DFT results

α-MoO3 (Pnma)
functional: r²SCAN+rVV10
lowest ω$_{opt}$(Γ) (< 0 if imaginary): 50.53 1/cm

V6MoRh (Cmmm)
functional: SevenNet-l3i5 (machine-learned potential)
lowest ω$_{opt}$(Γ) (< 0 if imaginary): 83.87 1/cm